Computed values

Co₄GeRu₄Si₃ in Pm was studied in DFT (r2SCAN), where its net magnetic moment μ equals 0.43 μB per atom.
Within r2SCAN+rVV10, Mn₃Sn in Fm3̄m (remark: not the ground state) is found to have a net magnetic moment μ of 2.74 μB per atom.
FeNi2Ga in P4/mmm (at 5 GPa) was studied in rVV10, where its net magnetic moment μ equals 0.76 μB per atom. When FeNi2Ga (orthorhombic martensite) at ambient pressure is measured, the saturation moment per atom is 0.792 μB (5 K).
Within DFT (r2SCAN), Co₂Mo₃Ni in P6̄m2 is found to have a net magnetic moment μ of 0.34 μB per atom.
HoPo in I4/mmm ((001) plane strained biaxially by +3%) was studied in MS-PBEl, where its net magnetic moment μ equals 0.00 μB per atom.
MgCo6GaC2 in Fm-3m (spins ferromagnetic) was studied in DFT-PBEsol, where its net magnetic moment μ equals 0.09 μB per atom.
ErCuO3 in R-3c was studied in DFT (r2SCAN) (remark: not the ground state), where its net magnetic moment μ equals 0.60 μB per atom.
Within rSCAN, BrCs₂F₆Fe in I4/mmm (ferromagnetic) is found to have a net magnetic moment μ of 0.50 μB per atom.